{"formula": "Cd_W defect in a free-standing 2H-WSe₂ monolayer", "xc": "HSE06", "remark": "such sites, shapes and spins missed their lab check", "Bader charge of the Cd atom in charge state -1 [e]": 0.82, "Cd–Se bond length to the nearest neighbor (q = -2) [Å]": 2.70, "Bader charge of the Cd atom in charge state -2 [e]": 0.83}